When a Ga atom (bonded to 4 O; 3.70 Å from the defect) at interstitial H (charge -1; as a hydroxyl; nearest metals Ga at 2.5 Å, Zn at 2.6 Å, Ga at 2.7 Å, Zn at 2.8 Å and Ga at 3.0 Å) in amorphous Ga-Zn oxide (Ga:Zn = 5:1) is calculated with HSE06 on r2SCAN geometries (remark: such values missed their lab check; a learned potential made the glass; metals trap two of the electrons), the quadrupole interaction constant C_Q of the ⁷¹Ga nucleus is -26.9 MHz. We ran HSE06 on r2SCAN geometries on a Ga atom (bonded to 4 O; 3.65 Å from the defect) at an O vacancy holding two H (charge +2; as one H on metal and a hydroxyl; the missing O was bonded to 1 In, 1 Ga and 1 Zn; nearest metals Ga at 2.1 Å, Zn at 2.2 Å, In at 2.7 Å, Ga at 2.8 Å and Zn at 3.1 Å) in In-Ga-Zn oxide (amorphous, 1:4:1 metal atomic ratio) (remark: such values missed their lab check; a learned potential made the glass) and found that its quadrupole interaction constant C_Q of the ⁷¹Ga nucleus is -11.7 MHz. We ran HSE06 on r2SCAN geometries on a Ga atom (bonded to 4 O; 2.86 Å from the defect) at an O vacancy holding one H (charge -1; as H on metal; the missing O was bonded to 3 Ga; nearest metals Ga at 1.9 Å, Ga at 2.2 Å, Ga at 2.5 Å, Ga at 2.5 Å and Ga at 2.9 Å) in a-InGaO (In:Ga = 1:2) (remark: such values missed their lab check; a learned potential made the glass; metals trap two of the electrons, and in HSE06 such forms are almost never as stable as charge +1; includes a lasting rearrangement of the glass; the sign means little, as η is near 1) and found that its quadrupole interaction constant C_Q of the ⁷¹Ga nucleus is 19.0 MHz. We ran r2SCAN meta-GGA on a Ga atom (neighbours O at 1.86, 1.88 and 1.89 Å; H at 1.62 Å; nearest metal Zn at 2.93 Å; 1.62 Å from the defect) at an O vacancy holding two H (charge 0; as two H on metals; the missing O was bonded to 1 Ga and 3 Zn; nearest metals Ga at 1.8 Å, Zn at 2.1 Å, Zn at 2.2 Å, Zn at 3.1 Å and Zn at 3.2 Å) in a-GaZnO (Ga:Zn = 1:2) (remark: such values missed their lab check; a learned potential made the glass; includes a lasting rearrangement of the glass) and found that its quadrupole interaction constant C_Q of the ⁷¹Ga nucleus is 11.7 MHz and its electric field gradient asymmetry parameter is 0.47. When a Ga atom (bonded to 5 O; 2.29 Å from the defect) at interstitial H (charge -1; as H on metal; nearest metals In at 1.8 Å, Ga at 2.3 Å, In at 2.9 Å, In at 2.9 Å and In at 3.7 Å) in In-Ga-Zn oxide (amorphous, 10:1:1 metal atomic ratio) is calculated with HSE06 on r2SCAN geometries (remark: such values missed their lab check; a learned potential made the glass; usually not the lowest form at this charge; the sign means little, as η is near 1), the quadrupole interaction constant C_Q of the ⁷¹Ga nucleus is 18.0 MHz. When a Ga atom (bonded to 4 O; 3.68 Å from the defect) at interstitial H (charge -1; as H on metal; nearest metals Ga at 1.5 Å, In at 2.3 Å, Ga at 2.3 Å, Ga at 3.5 Å and Ga at 3.5 Å) in a-InGaO (In:Ga = 1:5) is calculated with HSE06 on r2SCAN geometries (remark: such values missed their lab check; a learned potential made the glass; usually not the lowest form at this charge; includes a lasting rearrangement of the glass), the quadrupole interaction constant C_Q of the ⁷¹Ga nucleus is 20.6 MHz. When a Ga atom (bonded to 4 O; 3.26 Å from the defect) at interstitial H (charge -1; as H on metal; nearest metals In at 1.8 Å, In at 2.2 Å, Zn at 2.4 Å, Ga at 3.1 Å and Ga at 3.3 Å) in amorphous InGaZnO4 is calculated with HSE06 on r2SCAN geometries (remark: such values missed their lab check; a learned potential made the glass; usually not the lowest form at this charge; includes a lasting rearrangement of the glass), the quadrupole interaction constant C_Q of the ⁷¹Ga nucleus is 17.4 MHz. We ran r2SCAN meta-GGA on a Ga atom (bonded to 4 O; 3.50 Å from the defect) at an O vacancy holding one H (charge -1; as H on metal; the missing O was bonded to 1 In and 2 Ga; nearest metals Ga at 1.7 Å, Ga at 2.1 Å, Ga at 2.5 Å, In at 3.2 Å and In at 3.4 Å) in In-Ga-Zn oxide (amorphous, 1:2:1 metal atomic ratio) (remark: such values missed their lab check; a learned potential made the glass; metals trap two of the electrons, and in HSE06 such forms are almost never as stable as charge +1; includes a lasting rearrangement of the glass) and found that its quadrupole interaction constant C_Q of the ⁷¹Ga nucleus is 16.6 MHz and its electric field gradient asymmetry parameter is 0.86. We ran LAK on r2SCAN geometries on a Ga atom (bonded to 4 O; 2.84 Å from the defect) at an O vacancy holding one H (charge +1; as H on metal; the missing O was bonded to 1 Ga and 2 Zn; nearest metals Zn at 1.6 Å, Zn at 1.9 Å, Ga at 2.8 Å, Ga at 3.2 Å and Ga at 3.4 Å) in a-GaZnO (Ga:Zn = 1:1) (remark: such values missed their lab check; a learned potential made the glass; includes a lasting rearrangement of the glass) and found that its quadrupole interaction constant C_Q of the ⁷¹Ga nucleus is -18.4 MHz. We ran LAK on r2SCAN geometries on a Ga atom (bonded to 4 O; 2.53 Å from the defect) at an O vacancy (charge +2; the missing O was bonded to 2 Ga; nearest metals Ga at 2.5 Å, Ga at 2.9 Å, Ga at 3.2 Å, Ga at 3.4 Å and Ga at 3.6 Å) in amorphous Ga2O3 (remark: such values missed their lab check; a learned potential made the glass; includes a lasting rearrangement of the glass) and found that its quadrupole interaction constant C_Q of the ⁷¹Ga nucleus is 12.4 MHz. When a Ga atom (bonded to 4 O; 2.80 Å from the defect) at interstitial H (charge -1; as a hydroxyl; nearest metals Zn at 2.4 Å, Zn at 2.5 Å, Zn at 2.5 Å, Zn at 2.6 Å and Ga at 2.8 Å) in a-GaZnO (Ga:Zn = 1:5) is calculated with LAK on r2SCAN geometries (remark: such values missed their lab check; a learned potential made the glass; metals trap two of the electrons, and in HSE06 such forms are almost never as stable as charge +1; includes a lasting rearrangement of the glass), the quadrupole interaction constant C_Q of the ⁷¹Ga nucleus is -14.0 MHz. When a Ga atom (bonded to 6 O; to 5 O without the defect; 2.48 Å from the defect) at an O vacancy holding two H (charge +2; as one H on metal and a hydroxyl; the missing O was bonded to 2 In and 2 Ga; nearest metals Ga at 1.9 Å, Ga at 2.4 Å, In at 2.5 Å, In at 3.0 Å and In at 3.4 Å) in amorphous In-Ga-Zn oxide (In:Ga:Zn = 2:3:1) is calculated with r2SCAN meta-GGA (remark: such values missed their lab check; a learned potential made the glass), the quadrupole interaction constant C_Q of the ⁷¹Ga nucleus is -10.2 MHz and the electric field gradient asymmetry parameter is 0.77. When a Ga atom (neighbours O at 1.81, 1.81, 1.86 and 1.94 Å; nearest metal Zn at 3.11 Å; 3.5 Å from the defect) at an O vacancy (charge +2; the missing O was bonded to 1 In and 2 Ga; nearest metals In at 1.9 Å, Ga at 2.2 Å, Ga at 2.7 Å, Ga at 3.4 Å and Ga at 3.5 Å) in In-Ga-Zn oxide (amorphous, 3:2:1 metal atomic ratio) is calculated with LAK on r2SCAN geometries (remark: such values missed their lab check; a learned potential made the glass; includes a lasting rearrangement of the glass), the quadrupole interaction constant C_Q of the ⁷¹Ga nucleus is -24.1 MHz and the electric field gradient asymmetry parameter is 0.69. When a Ga atom (bonded to 5 O; 3.83 Å from the defect) (the lower in coupling of 2 such) at interstitial H (charge -1; as H on metal; nearest metals Ga at 1.8 Å, In at 1.9 Å, Ga at 2.5 Å, Ga at 2.9 Å and Ga at 3.1 Å) in a-InGaO (In:Ga = 2:1) is calculated with HSE06 on r2SCAN geometries (remark: such values missed their lab check; a learned potential made the glass; usually not the lowest form at this charge), the quadrupole interaction constant C_Q of the ⁷¹Ga nucleus is 12.8 MHz. When a Ga atom (bonded to 5 O; to 4 O without the defect; 3.40 Å from the defect) at an O vacancy (charge +2; the missing O was bonded to 2 Ga and 1 Zn; nearest metals Zn at 2.2 Å, Ga at 2.9 Å, Ga at 3.4 Å, Ga at 3.4 Å and Zn at 3.4 Å) in amorphous Ga-Zn oxide (Ga:Zn = 2:1) is calculated with r2SCAN meta-GGA (remark: such values missed their lab check; a learned potential made the glass; includes a lasting rearrangement of the glass; the sign means little, as η is near 1), the quadrupole interaction constant C_Q of the ⁷¹Ga nucleus is -8.5 MHz and the electric field gradient asymmetry parameter is 0.90.